r2SCAN predicts that a (01-12) slab of Ti4Mo2Fe7 intermetallic in R-3m has a surface energy of 2.5 J/m2.
r²SCAN+rVV10 fit to orders, Monte Carlo predicts that K4Cr4Te7Se in R3m has a Curie temperature by the fit to orders of 381 K.